At the transition-state theory on optB88-vdW//r2SCAN+rVV10 level, (cyclopentadienyl)tris(dimethylamido)hafnium adsorbed on hydroxylated monoclinic HfO2(-111) surface with 2.3 terminal and 2.3 bridging OH groups per nm² (A = 1.31 nm² per cell) (remark: not checked against measurements) shows an Arrhenius parameter Ea of molecular desorption at 250 °C of 1.23 eV, a lg(k_des/s⁻¹), molecular desorption, T = 150 °C of 7.4, a lg(k_des/s⁻¹), molecular desorption, T = 250 °C of 10.2 and a lg(k_des/s⁻¹), molecular desorption, T = 350 °C of 12.1.
According to transition-state theory on HSE06-D3(BJ)//r2SCAN+rVV10, (1-ethyl-1,4-cyclohexadiene)(ethylbenzene)ruthenium adsorbed on amorphous SiO2 with 4.1 Si-CH3 per nm² (1.45 nm² cell) (remark: not checked against measurements; one patch of a glass that a learned potential made; the slab may have a lower form) has an Arrhenius parameter Ea of molecular desorption at 250 °C of 0.74 eV, a lg(k_des/s⁻¹), molecular desorption, T = 150 °C of 9.5, a lg(k_des/s⁻¹), molecular desorption, T = 250 °C of 11.2, a lg(k_des/s⁻¹), molecular desorption, T = 350 °C of 12.3 and a lg(k_des/s⁻¹), molecular desorption, T = 450 °C of 13.1.
According to transition-state theory on rev-vdW-DF2//r2SCAN+rVV10, MoF6 adsorbed on a full inhibitor layer of butylphosphonic acid (bound by BuPO3H2 → PC4H10O3* + ½ H2; 5.4 per nm²) on pristine W(110) (A = 1.48 nm² per cell) (remark: not checked against measurements; each molecule is taken to wait as the bound ion; the adsorbed precursor is ionized, so this holds only at about one per cell; with estimated vibrations) has an Arrhenius parameter Ea of molecular desorption at 400 °C of 1.56 eV, a lg(k_des/s⁻¹), molecular desorption, T = 250 °C of 0.3, a lg(k_des/s⁻¹), molecular desorption, T = 400 °C of 3.6 and a lg(k_des/s⁻¹), molecular desorption, T = 550 °C of 5.7.
At the transition-state theory on r2SCAN+rVV10 level, trimethylindium adsorbed on a full inhibitor layer of aniline (bound by aniline → C6H6N* + ½ H2; 4.5 per nm²) on clean TiN(100) (A = 1.78 nm² per cell) (remark: not checked against measurements; with estimated vibrations) shows an Arrhenius parameter Ea of molecular desorption at 250 °C of 0.47 eV, a log10 of the attempt frequency for molecular desorption in s⁻¹ at 250 °C of 16.3, a lg(k_des/s⁻¹), molecular desorption, T = 150 °C of 10.7, a lg(k_des/s⁻¹), molecular desorption, T = 250 °C of 11.8 and a lg(k_des/s⁻¹), molecular desorption, T = 350 °C of 12.5.
According to transition-state theory on r2SCAN+rVV10, H2O adsorbed on a full inhibitor layer of methanesulfonic acid (bound by MeSO3H → CH3SO3* + ½ H2; 5.7 per nm²) on bare Ru(0001) (1.57 nm² cell) (remark: this method missed its lab check on layers' densities and losses; the reference surface relaxed to a lower form) has an Arrhenius parameter Ea of molecular desorption at 250 °C of 0.42 eV, a log10 of the attempt frequency for molecular desorption in s⁻¹ at 250 °C of 14.8, a lg(k_des/s⁻¹), molecular desorption, T = 150 °C of 9.7, a lg(k_des/s⁻¹), molecular desorption, T = 250 °C of 10.7, a lg(k_des/s⁻¹), molecular desorption, T = 350 °C of 11.3 and a lg(k_des/s⁻¹), molecular desorption, T = 450 °C of 11.8.
According to transition-state theory on r2SCAN+rVV10, MoF6 adsorbed on a full inhibitor layer of butanethiol (bound by BuSH → C4H9S* + ½ H2; 5.9 per nm²) on pristine Mo(110) (A = 1.54 nm² per cell) (remark: not checked against measurements; each molecule is taken to wait as the bound ion; the adsorbed precursor is ionized, so this holds only at about one per cell; with estimated vibrations) has an Arrhenius parameter Ea of molecular desorption at 400 °C of 1.40 eV, a log10 of the attempt frequency for molecular desorption in s⁻¹ at 400 °C of 15.3, a lg(k_des/s⁻¹), molecular desorption, T = 250 °C of 1.8, a lg(k_des/s⁻¹), molecular desorption, T = 400 °C of 4.8 and a lg(k_des/s⁻¹), molecular desorption, T = 550 °C of 6.7.
At the transition-state theory on rev-vdW-DF2//r2SCAN+rVV10 level, MoF6 adsorbed on GaN(0001) surface terminated by OH on three quarters of the top Ga and by H2O on the remaining quarter (A = 1.05 nm² per cell) (remark: not checked against measurements; includes a surface proton's move; the polar slab has an unscreened field; the slab has a lower form) shows an Arrhenius parameter Ea of molecular desorption at 250 °C of 1.29 eV, a lg(k_des/s⁻¹), molecular desorption, T = 150 °C of 3.6, a lg(k_des/s⁻¹), molecular desorption, T = 250 °C of 6.6, a lg(k_des/s⁻¹), molecular desorption, T = 350 °C of 8.6 and a lg(k_des/s⁻¹), molecular desorption, T = 450 °C of 10.0.
According to transition-state theory on optB88-vdW//r2SCAN+rVV10, H2 adsorbed on wurtzite CoO(0001) with 5.7 bridging OH per nm² (a model of cobalt's native oxide), carrying the product of O-H* + Mo(NtBu)2(NMe2)2 → O-Mo(NtBu)2(NMe2)* + HNMe2 (1.40 nm² cell) (remark: not checked against measurements; the reference surface relaxed to a lower form; this method nearly closes the oxide's gap) has an Arrhenius parameter Ea of molecular desorption at 250 °C of 0.00 eV, a lg(k_des/s⁻¹), molecular desorption, T = 150 °C of 12.2, a lg(k_des/s⁻¹), molecular desorption, T = 250 °C of 12.3, a lg(k_des/s⁻¹), molecular desorption, T = 350 °C of 12.3 and a lg(k_des/s⁻¹), molecular desorption, T = 450 °C of 12.2.
According to transition-state theory on HSE06-D3(BJ)//r2SCAN+rVV10, MoO2Cl2 adsorbed on a full inhibitor layer of 3-hexyne (bound by hexyne + H* → C6H11*; 2.7 per nm²), less one molecule per cell, on OH-terminated a-WO3 (4.1 OH/nm²) as a model for tungsten native oxide (A = 1.46 nm² per cell) (remark: not checked against measurements; one patch of a glass that a learned potential made; with estimated vibrations) has an Arrhenius parameter Ea of molecular desorption at 400 °C of 0.61 eV, a lg(k_des/s⁻¹), molecular desorption, T = 250 °C of 10.5, a lg(k_des/s⁻¹), molecular desorption, T = 400 °C of 11.8 and a lg(k_des/s⁻¹), molecular desorption, T = 550 °C of 12.7.